Simulation summary

formula & symmetry & system & method & remark & result \\
\hline
orthorhombic Rh5IrV2 & Amm2, orthorhombic & - & rVV10 & - & average DOS within approximately ±0.4 eV of the Fermi level 0.717 states/eV per atom \\
TaCo8 & I4/mmm & (101) surface, 9.6 Å film & LDA & - & average DOS within approximately ±0.2 eV of the Fermi level 1.350 states/eV per atom; spin polarization near E_F -60.63 %; largest local spin magnetic moment μ_spin 1.635 μB \\
alpha-cristobalite GeO2(101) slab & - & 4.1 Å thin film & optB86b-vdW & - & ionization potential (IP) 8.43 eV \\
triclinic Y6Sb2As3Te & P-1, triclinic & neutral antimony-on-arsenic antisite defect (Sb_As) (site 1 of 2), 36-atom supercell, referenced to the pure elements & BEEF-vdW & doubtful: it includes the strain energy of another functional's geometry & ΔE_f 1.05 eV \\
cubic Co4RhNb & F-43m, cubic & neutral rhodium-on-niobium antisite defect (Rh_Nb), 24-atom simulation cell & PBEsol+DMFT & - & max. long-lived d moment (PM state) 0.630 μB; highest instantaneous on-site magnetic moment of the d electrons 1.742 μB \\
orthorhombic SnTi2PbO6 & Amm2, orthorhombic & - & HSE06 & - & calculated maximum gap around the Fermi energy 2.371 eV; calculated ε(lowest unoccupied) − ε(highest occupied) 2.371 eV \\
orthorhombic Al2MoTi(010) slab & Imm2, orthorhombic & 12.6 Å thin film & r2SCAN+D3(BJ)-ATM & - & vacuum work function 4.32 eV \\
Al5Sb3Te3 & Pmm2 & neutral Sb vacancy (site 2 of 2), 44-atom cell & r2SCAN & - & total magnetization of the cell 1 μB; largest local spin magnetic moment μ_spin 0.249 μB \\
monoclinic Cr2CaSe4 & P2/m, monoclinic & sulfur substitutional on selenium (S_Se) (4-fold site), substitution level 1/16 & r2SCAN & - & lattice parameter along the a axis 6.370 Å; cell parameter along the b axis 3.772 Å; cell parameter along the c axis 6.929 Å; average bond length at the dopant site (4 nearest neighbors) 2.532 Å; per-atom volume change ΔV/V_0 -0.727 % \\
monoclinic InCu2Pd2 & C2/m, monoclinic & - & r2SCAN & - & lattice parameter along the a axis 8.537 Å; cell parameter along the b axis 4.000 Å; cell parameter along the c axis 6.097 Å; ρ 10.29 g/cm^3; nearest-neighbor distance averaged over all atoms 2.622 Å; average distance from In to its 12 nearest neighbors 2.766 Å \\
orthorhombic NiTaSi(100) slab & Pnma, orthorhombic & 12.3 Å thin film & MACE-MPA-0 (machine-learned potential) & - & specific surface energy 2.98 J/m^2 \\
orthorhombic TiSe(110) slab & Pnma, orthorhombic & 4.5 Å thin film & PBEsol & - & specific surface energy 1.23 J/m^2 \\
HfTaNb4B8 & C2/m & - & OFR2 & - & average DOS within approximately ±0.4 eV of the Fermi level 0.247 states/eV per atom; excess enthalpy over a mechanical mixture of Immm HfNb2B4 and Immm TaNb2B4 -3.078 meV atom⁻¹ \\
triclinic La6Sb2AsTe3 & P-1, triclinic & neutral tellurium-on-antimony antisite defect (Te_Sb), 36-atom supercell, referenced to the pure elements & PBEsol & - & ΔE_f -0.63 eV \\
Bi2Se2Te & Immm & (100) surface, 8.5 Å film & PBEsol & - & electron affinity (EA) 4.28 eV \\
Hf6PtAl2 & P-62m & Zn substituting for Al, 1 in 6 & HSE06 & - & ΔE_sub 0.97 eV \\
trigonal Zn3Au2(0001) slab & P-3m1, trigonal & 10.6 Å thin film & HSE06 & doubtful: it includes the strain energy of another functional's geometry & specific surface energy 1.00 J/m^2 \\
orthorhombic ZnRu2V & Immm, orthorhombic & - & r2SCAN & - & calculated energy band gap 0.00 eV \\
trigonal Zn5HgS5Se & P3m1, trigonal & chlorine substitutional on sulfur (Cl_S) (site 5 of 5), substitution level 1/20 & r2SCAN+D3(BJ) & - & calculated maximum gap around the Fermi energy 1.080 eV; calculated ε(lowest unoccupied) − ε(highest occupied) 0.000 eV \\
tetragonal Ga3Ti2(110) slab & P4/m, tetragonal & 4.4 Å thin film & BEEF-vdW & - & average DOS within approximately ±0.2 eV of the Fermi level 1.382 states/eV per atom \\
stannite CdCu2SiTe4 & - & - & evGW0@r2SCAN & - & calculated maximum gap around the Fermi energy 0.864 eV; calculated ε(lowest unoccupied) − ε(highest occupied) 0.864 eV \\
monoclinic BiMnS2Br(100) slab & C2/m, monoclinic & 6.2 Å thin film & r2SCAN+rVV10 & not the ground state & ionization potential (IP) 4.37 eV \\
CuGa4AlO8 & F-43m & neutral O vacancy (next to 1 Al and 3 Ga), 28-atom cell & PBEsol & - & average DOS within approximately ±0.4 eV of the Fermi level 0.277 states/eV per atom \\
triclinic Cd4Rb4O2Se3S & P1, triclinic & - & MACE-MPA-0 (machine-learned potential) & - & transverse acoustic velocity v_T in polycrystalline form 1.582 km s⁻¹; θ_D from the mean sound velocity 173.1 K \\